Calculated properties

* clean (101) surface of anatase TiO2 with 5.2 O nm⁻² exchanged for Br at a ratio of 2 Br per O, reaction O(surface) + Br2(g) → 2 Br(surface) + 1/2 O2(g), 1.16 nm^2 surface supercell: HSE06//r2SCAN+rVV10 (remark: not checked against measurements; a rebuilt layer, which a real surface needn't reach) cumulative average reaction energy up to this coverage, starting from zero 1.39 eV
* isolated neutral Cu–Pt atom pair, lowest-energy state found, classical scattering from the repulsive branch, as a function of c.m. collision energy: scalar-relativistic r2SCAN (remark: not checked against measurements) transport cross section at 100 eV 4.35 Å², transport cross section at 300 eV 2.83 Å², transport cross section at 1000 eV 1.63 Å², transport cross section at 3000 eV 0.923 Å²
* polar o-phase (Pca21) ZrO2 (111) film with 3 layers of metal ions and vacuum on both sides, c-axis polarization, 4 H2O added to each side of the slab, in-plane cell area 46 Å²: r2SCAN+rVV10 (remark: not checked against measurements; includes the effect of the field from its faces' net charge) surface excess stress per side of the slab, parallel to the 7.17 Å cell axis (negative if compressive) -0.23 N/m, excess stress per surface transverse to the 7.17 Å cell edge (positive values tensile) 0.06 N/m, per-face excess shear stress magnitude along the 7.17 Å cell vector 0.39 N/m
* isolated Nb atom on unsupported graphene with a tetravacancy centred on one C site, its three neighbours also missing: HSE06+rVV10 on r2SCAN+rVV10 geometries (remark: the same calculation in r2SCAN+rVV10 missed its lab check) E_ads at the most favorable site, referenced to the isolated atom, positive for binding 6.44 eV, ΔE_min (ref. adatom on pristine sheet) -5.24 eV
* baddeleyite-type HfO2, (N_i + N_i) complex, C1 geometry, q = 0: RPBE at r2SCAN's lattice N–N bond length at the defect 1.143 Å
* cubic BN, Al_B defect, charge state 0, 1×10²⁰ defects per cm³: r2SCAN + T-matrix and Boltzmann transport (remark: this method missed its lab check) lattice contribution to the thermal conductivity at 200 K 863 W/mK, lattice contribution to the thermal conductivity at 400 K 349 W/mK, lattice contribution to the thermal conductivity at 600 K 276 W/mK
* tetragonal P42/nmc Hf0.5Zr0.5O2 with Nd substituting 18.8% of the cation sites and charge-compensating vacancies on 4.69% of the O sites, unstressed, disorder represented by a single Hf13Zr13Nd6O61 quasirandom cell: r2SCAN+rVV10 (remark: this method missed its lab check; the polar phase is strongly distorted; the tetragonal cell is distorted, and is tetragonal only on average; nearer to cubic than to tetragonal) ΔE relative to the polar Pca2_1 phase -52.8 meV per formula unit
* intermediate in the aqueous cleavage of the B-O bond of BF2-OSi(OH)3 (a cluster model of borosilicate glass) by OH⁻, 3 further explicit waters, etchant at 1 mol/L, associative path; at this point: adduct: ωB97M-V/SMD//B3LYP-D4 B-O Wiberg bond order (bond to the leaving group) 0.79, IAO charge on the central B atom 1.00 e, charge of the departing O atom in the intrinsic atomic orbital basis -0.92 e
* amorphous SiO2, one HF molecule, at one cell's bottleneck, in a ring of 7 Si and 7 O atoms, centred 2.22 Å from the nearest atom of the undisturbed glass, closest contact H to O 1.51 Å: transition-state theory on r2SCAN+rVV10 (remark: not checked against measurements; a learned potential made the glass; one of the path's saddles is unconfirmed, so the barrier may be too low; uncertain by an order of magnitude or more; a real film may be far more permeable) log10 permeability coefficient (mol m⁻¹ s⁻¹ Pa⁻¹) for that cell at 200 °C, dilute gas -16.2, log10 permeability coefficient (mol m⁻¹ s⁻¹ Pa⁻¹) for that cell at 400 °C, dilute gas -15.9, log10 permeability coefficient (mol m⁻¹ s⁻¹ Pa⁻¹) for that cell at 900 °C, dilute gas -15.4
* electron-impact ion-pair formation from gas-phase SiF2(NCO) giving SiF(NCO)⁺ and F⁻: CCSD(T)//ωB97X-D3(BJ) (remark: not checked against measurements) thermochemical onset at 0 K 11.13 eV
* single Cr atom on free-standing graphene with a C monovacancy whose 3 edge atoms are substituted by N: rev-vdW-DF2 on r2SCAN+rVV10 geometries (remark: the same calculation in r2SCAN+rVV10 missed its lab check) E_ads at the most favorable site, referenced to the isolated atom, positive for binding 3.94 eV, ΔE_min (ref. adatom on pristine sheet) -3.53 eV
* ZnO (wurtzite), Ca content 25% of cation sites, no applied stress, one quasirandom Zn36Ca12O48 supercell, lowest-energy route found for polarity inversion of 48 f.u., path unconstrained: DFT (LDA) (remark: not checked against measurements) barrier height for polarization switching 45.9 meV per formula unit
* wurtzite GaN (10-10) slab model (space group P63mc, 8 cation layers, no substrate), adsorbate-free: r2SCAN+rVV10 (remark: not checked against measurements; the k-mesh can miss a band edge) mean IE of the two faces 5.93 eV, EA (average of both surfaces) 3.92 eV, computed E_gap (counting any surface states) 2.01 eV
* bare W(110), ordered monolayer of the phosphonic acid C11H25O4P (R-PO(OH)2 → RPO3H* + ½ H2, R = 11-hydroxyundecyl), 4.72 molecules per nm², 1 per cell: optB88-vdW on rev-vdW-DF2 geometries (remark: not checked against measurements; noisy by about 0.05 eV) work function of the surface without the monolayer 5.07 eV
* Ti2N [P42/mnm], interstitial Li: DFT-r2SCAN Li magnetic moment 0.0 μ_B, relaxation volume 6.9 Å^3, d_min(Li-Ti) 2.13 Å, d_min(Li-N) 2.13 Å
* bare Ru(0001), Cl atom (bonded to Si) of intact adsorbed SiCl4, coverage 0.99 per nm²: r2SCAN ΔSCF on r2SCAN+rVV10 geometries (remark: not checked against measurements; at best metastable, as a reacted form is lower; a charge-transfer final state, so the main line may lie higher) Cl 2p3/2 binding energy shift relative to Cl bonded to Si in gas-phase SiCl4 (work function of the adsorbate-free surface added) -0.85 eV, final-state effect on the Cl 2p3/2 core-electron binding energy shift from Cl bonded to Si in gaseous SiCl4, with energy scales aligned by adding the adsorbate-free surface's work function -2.26 eV
* gas-phase dissociative ionization e⁻ + HfMeF → HfF + CH3⁺ + 2 e⁻: CCSD(T)//ωB97X-D3(BJ) (remark: not checked against measurements; the spin-orbit correction may lower a closed shell slightly too much) thermochemical onset at 0 K 12.74 eV
* ZrTi2Ni9 [R-3m], r2SCAN structure: r2SCAN + Boltzmann transport with a constant mean free path (remark: this method missed its lab check; the mean Hall coefficient's sign depends on the scattering that is assumed; the bands' parts of the mean Hall coefficient nearly cancel, so unequal scattering could change even its sign; so anisotropic that a polycrystal's value can lie far from the mean) normal Hall coefficient at 295 K (low field along a, negative for n-type conduction) -15.7 ×10⁻¹⁰ m³/C, initial slope dρ_H/dB of the ordinary Hall resistivity at 295 K for B ∥ c (negative if electron-like) 21.9 ×10⁻¹⁰ m³/C, orientationally averaged weak-field ordinary Hall coefficient at 295 K -3.15 ×10⁻¹⁰ m³/C
* gaseous RuI3: ωB97M(2)//PBE0-D3(BJ) energy of the sextet relative to the quartet 31.2 kJ/mol, energy of the doublet relative to the quartet 28.8 kJ/mol
* Al [Fm-3m, No. 225], suspended (111)-oriented film, 0.69 nm in thickness,, thickness: 3 atomic layers, adsorbate: O (ordered, top side only), coverage: 7.3 atoms/nm²: RPBE on rescaled r2SCAN geometries density of states at the Fermi energy per conductor atom 0.396 states/(eV atom)
* Gd-substituted m-phase HfO2 (P21/c) with a Gd cation fraction of 12.5% and a compensating O-vacancy fraction of 3.12%, epitaxially strained to the (001) plane of the polar phase at -2% biaxial strain, in its own lowest-energy orientation, single Hf28Gd4O62 SQS: r2SCAN+rVV10 mean Bader charge on Gd atoms 2.19 e, mean Bader charge on Hf atoms 2.70 e, mean Bader charge on O atoms -1.36 e
* gas-phase DEA reaction GaFI + e⁻ → GaI⁻ + F: B2GP-PLYP-D3(BJ)//ωB97X-D3(BJ) (remark: not checked against measurements) thermochemical onset at 0 K 2.82 eV
* the gas-phase ion-pair formation e⁻ + CI3 → CI2⁺ + I⁻ + e⁻: r2SCAN-D4//ωB97X-D3(BJ) (remark: not checked against measurements) thermochemical onset at 0 K 6.92 eV
* OH- and NH-terminated β-Si3N4(0001) (6.0 OH/nm², 6.0 NH/nm²), reaction OH* + EtOH → OEt* + H2O (EtOH = ethanol), simulation cell cross-section 1.50 nm²: ωB97M-V//r2SCAN+rVV10 (remark: not checked against measurements; the slab has a lower form) reaction energy with the products still adsorbed, referenced to the separated reactants -0.66 eV, E(separated products) − E(separated reactants) -0.15 eV, energy cost of desorbing the volatile by-product 0.52 eV
* isolated neutral Fe–W atom pair, lowest-energy state found, classical scattering from the repulsive branch, as a function of c.m. collision energy: scalar-relativistic MP2 (remark: not checked against measurements; less sure, as one determinant describes the pair poorly; far from CCSD(T), as second order isn't enough) transport cross section at 100 eV 3.77 Å², transport cross section at 300 eV 2.57 Å², transport cross section at 1000 eV 1.53 Å², transport cross section at 3000 eV 0.853 Å²
* gas-phase dissociative electron attachment e⁻ + Ti(NEt2) → Ti + NEt2⁻: r2SCAN-D4//ωB97X-D3(BJ) (remark: not checked against measurements; a ground state's spin is unsure) thermochemical onset at 0 K 2.88 eV
* gaseous RhH(CO)4, name: tetracarbonylhydridorhodium: ωB97M-V without VV10//ωB97X-D3(BJ) (remark: not checked against measurements) α_iso (static, electronic) 14.2 Å^3
* Te solute at the Σ5(310)[001] STGB in fcc Cu, 1 solute atom per 0.81 nm²: RPBE (remark: only its sign in r2SCAN was checked against measurements) free-surface minus interface segregation energy per solute atom (Rice-Wang, negative = embrittling), with the solute at its as-cleaved surface site -1.36 eV
* Zr-N scission by OH⁻ at an oxidized Zr nitride surface (aqueous, cluster model ZrF3-NHZr(OH)3), 3 more waters included explicitly, 1 mol dm⁻³ etchant, proceeds by hydrolysis: ωB97M-V/SMD//B3LYP-D4 (remark: this method missed its lab check; the metal has fewer neighbors than in many solids, so may react far more easily than its film; the metal may hold too few waters; ωB97M-V's barriers on metals are below measured ones; forms with a further bridge, which can be much lower, were left out) gas-phase electronic contribution to the activation free energy at 25 °C 57.2 kJ/mol, implicit-solvent correction to the activation free energy at 25 °C 1.2 kJ/mol, vibrational zero-point term in the activation Gibbs energy at T = 25 °C -11.0 kJ/mol, thermal correction to ΔH‡ at 25 °C (ZPE not included) 2.6 kJ/mol, −TΔS‡ at 25 °C -5.8 kJ/mol
* wurtzite GaN with La on 16.7% of the cation sites, (0001) film at +1% biaxial strain, one quasi-random Ga40La8N48 cell: DFT-r2SCAN (remark: not checked against measurements) static k value perpendicular to the c-axis at fixed strain 13.13, clamped static relative permittivity along the c axis 14.73
* isolated neutral Kr–Rh atom pair, spin-polarized (unrestricted), lowest state found: scalar-relativistic MP2 (remark: unlike r2SCAN's) number of unpaired electrons (n_α − n_β) at r = 3 Å 1
* N_O in amorphous In-Zn oxide (In:Zn = 1:5), averaged across sites: DFT-r2SCAN (remark: a learned potential made the glass; not checked against measurements, and a related check on crystals missed; a single hole may be bound too weakly) defect correlation energy U_eff 0.18 eV